- Ba2YCu3O8 (barium yttrium copper oxide) in P4/mmm, (001) biaxial strain, ε = +2%: PET-OMat-S (machine-learned potential) E(ε) − E(0) 8.692 meV/atom, average in-plane stress (tensile positive) 5.262 GPa
- CaIn2Si2 in P4mm, +2% biaxial strain in the (001) plane: MACE-MPA-0 (machine-learned potential) E(ε) − E(0) 2.277 meV/atom, average in-plane stress (tensile positive) 0.606 GPa
- Sr2HfZrO6 (strontium hafnium zirconium oxide) in I4/m, (001) biaxial strain, ε = +1.6%: LDA E(ε) − E(0) 6.704 meV/atom, average in-plane stress (tensile positive) 4.930 GPa
- intermetallic Pt3NiAl4 in R3, (0001) biaxial strain, ε = +2.4%: EAM (force field) E(ε) − E(0) 5.707 meV/atom, average in-plane stress (tensile positive) 2.505 GPa
- Al8As7Sb in Pm, uniaxial [010] strain of -1.2%: MACE-MPA-0 (machine-learned potential) E(ε) − E(0) 1.004 meV/atom, tension-positive uniaxial stress -1.094 GPa
- HfGe2SiO8 in Pm, (001) biaxial strain, ε = +0.8%: PBEsol E(ε) − E(0) 1.441 meV/atom, average in-plane stress (tensile positive) 2.944 GPa
- 3C-SiC in F-43m, +2.4% shear strain between [001] and [110]: Tersoff (force field) E(ε) − E(0) 4.460 meV/atom, tangential stress 5.748 GPa
- SnMoS4 (tin molybdenum sulfide) in P-6m2, (0001) biaxial strain, ε = -0.75%: PBE+D3(BJ) E(ε) − E(0) 1.782 meV/atom, average in-plane stress (tensile positive) -1.845 GPa
- intermetallic Li2Ag4ZnPb in R-3m, (0001) biaxial strain, ε = -1.2%: PET-OMat-S (machine-learned potential) E(ε) − E(0) 1.706 meV/atom, average in-plane stress (tensile positive) -1.274 GPa
- GeSiC2 in P3m1, biaxially strained by +3.6% in the (11-20) plane, cell otherwise fixed: PBEsol (remark: doubtful) E(ε) − E(0) 44.53 meV/atom
- Mg2Zn4SSe5 in P3m1, (0001) biaxial strain, ε = +0.8%: LDA E(ε) − E(0) 1.020 meV/atom, average in-plane stress (tensile positive) 0.875 GPa
- In4Ga3AlN8 (indium gallium aluminum nitride) in Pm, +1.5% [001]/[010] shear strain: GFN1-xTB (tight binding) E(ε) − E(0) 0.307 meV/atom, tangential stress 0.438 GPa
- CsRbClI in P4mm, (001) biaxial strain, ε = -3.6%: PBEsol E(ε) − E(0) 12.41 meV/atom, average in-plane stress (tensile positive) -1.118 GPa
- WMo3S8 (tungsten molybdenum sulfide) in Imm2, (010) biaxial strain, ε = -0.5%: PBE+D3(BJ) E(ε) − E(0) 0.908 meV/atom, average in-plane stress (tensile positive) -1.461 GPa
- SiGeO4 in P21/c, (001) biaxial strain, ε = +0.75%: rigid-ion Morse (force field) E(ε) − E(0) 1.413 meV/atom, average in-plane stress (tensile positive) 3.216 GPa
- PbCd5Se6 (lead cadmium selenide) in P3m1, (0001) biaxial strain, ε = -1.2%: PBE E(ε) − E(0) 2.171 meV/atom, average in-plane stress (tensile positive) -0.816 GPa
- LiF2H in R-3m, +2% biaxial strain in the (0001) plane, other dimensions held: PBE+D3(BJ) E(ε) − E(0) 1.869 meV/atom, average in-plane stress (tensile positive) 1.710 GPa
- WTi4C5 in R-3m, +1% biaxial strain in the (10-10) plane: PET-OMAD-S (machine-learned potential) E(ε) − E(0) 3.143 meV/atom, average in-plane stress (tensile positive) 5.041 GPa
- ZnSiN2 in R-3m, -2% biaxial strain in the (0001) plane: SevenNet-l3i5 (machine-learned potential) E(ε) − E(0) 16.03 meV/atom, average in-plane stress (tensile positive) -15.11 GPa
- Cs2SnPbCl6 (cesium tin lead chloride) in P4/mmm, biaxially strained by +2% in the (001) plane, cell otherwise fixed: PET-MAD-S 1.6+D3(BJ) (machine-learned potential) E(ε) − E(0) 5.305 meV/atom, average in-plane stress (tensile positive) 1.145 GPa
- ScInN2 (scandium indium nitride) in P4/mmm, uniaxial [001] strain of -0.75%: PBE E(ε) − E(0) 0.492 meV/atom, tension-positive uniaxial stress -1.614 GPa
- hafnium(IV) silicate (HfSiO4) in F-43m, biaxially strained by -2.25% in the (001) plane, cell otherwise fixed: PBEsol E(ε) − E(0) 17.15 meV/atom, average in-plane stress (tensile positive) -5.562 GPa
- wurtzite aluminium nitride, +3.6% [0001]/[11-20] shear strain: MEAM (force field) E(ε) − E(0) 2.881 meV/atom, tangential stress 2.431 GPa
- potassium zinc trifluoride fluoroperovskite, uniaxial [001] strain of -0.8%: MACE-MPA-0 (machine-learned potential) E(ε) − E(0) 0.257 meV/atom, tension-positive uniaxial stress -0.728 GPa
- Ba3ZrTi2O9 in Amm2, -3% uniaxial strain along [100]: PET-MAD-S 1.6 (machine-learned potential) E(ε) − E(0) 8.981 meV/atom, tension-positive uniaxial stress -6.742 GPa
- barium zinc oxide (BaZnO2) in P3121, (0001) biaxial strain, ε = +0.75%: rigid-ion Morse (force field) E(ε) − E(0) 0.661 meV/atom, average in-plane stress (tensile positive) 0.842 GPa
- Bi2Sb4Se3Te6, free-standing 2D crystal, +1% in-plane biaxial strain: PET-OMat-S+D3(BJ) (machine-learned potential) E(ε) − E(0) 1.381 meV/atom, average in-plane stress (tensile positive) 0.706 N/m
- Ti2VMoN4 in Cm, +2.4% biaxial strain in the (010) plane: PET-MAD-S 1.6 (machine-learned potential) E(ε) − E(0) 13.47 meV/atom, average in-plane stress (tensile positive) 9.215 GPa
- Na2TaNbO6 in R3, +3% biaxial strain in the (0001) plane: SevenNet-0+D3(BJ) (machine-learned potential) E(ε) − E(0) 15.02 meV/atom, average in-plane stress (tensile positive) 6.389 GPa
- SnGe3 (tin germanide) in P3m1, uniaxial [0001] strain of +0.5%: MACE-MPA-0 (machine-learned potential) E(ε) − E(0) 0.203 meV/atom, tension-positive uniaxial stress 0.496 GPa
- SnSiC2 in P-4m2, (110) biaxial strain, ε = +1.5%: PBE+D3 (remark: doubtful) E(ε) − E(0) 5.500 meV/atom, average in-plane stress (tensile positive) 4.429 GPa
- wurtzite InN in P63mc, +2% biaxial strain in the (10-10) plane: GFN1-xTB (tight binding) E(ε) − E(0) 5.408 meV/atom, average in-plane stress (tensile positive) 2.450 GPa